## TiNi2Si (space group P63/mmc)
r2SCAN, intrinsic part, bands filled at 300 K results
r²SCAN intrinsic SHC for a spin current polarized along its flow direction: 44 ħ/e S/cm
r2SCAN SHC: 20 ħ/e S/cm

## PtAg (space group P-6m2)
r2SCAN, intrinsic part, bands filled at 300 K results
r²SCAN intrinsic SHC for a spin current polarized along its flow direction: 45 ħ/e S/cm
r2SCAN SHC: 1063 ħ/e S/cm

## Sc7C5 (space group C2/m)
r2SCAN, intrinsic part, bands filled at 300 K results
r²SCAN intrinsic SHC for a spin current polarized along its flow direction: 5 ħ/e S/cm
r2SCAN SHC: 1 ħ/e S/cm

## Hf6C5 (space group C2/m)
r2SCAN, intrinsic part, bands filled at 300 K results
r²SCAN intrinsic SHC for a spin current polarized along its flow direction: 49 ħ/e S/cm
r2SCAN SHC: -281 ħ/e S/cm

## hexagonal Pd2Si
r2SCAN, intrinsic part, bands filled at 300 K results
r²SCAN intrinsic SHC for a spin current polarized along its flow direction: 270 ħ/e S/cm
r2SCAN SHC: -98 ħ/e S/cm

## Ca3Rh4Ge4 (space group I-43m)
r2SCAN, intrinsic part, bands filled at 300 K results
r²SCAN intrinsic SHC for a spin current polarized along its flow direction: 0 ħ/e S/cm
r2SCAN SHC: 310 ħ/e S/cm

## Pd7Te (space group Fm-3m)
r2SCAN, intrinsic part, bands filled at 300 K results
r²SCAN intrinsic SHC for a spin current polarized along its flow direction: 0 ħ/e S/cm
r2SCAN SHC: 705 ħ/e S/cm

## RuTc (space group P-6m2)
r2SCAN, intrinsic part, bands filled at 300 K results
r²SCAN intrinsic SHC for a spin current polarized along its flow direction: 317 ħ/e S/cm
r2SCAN SHC: 6 ħ/e S/cm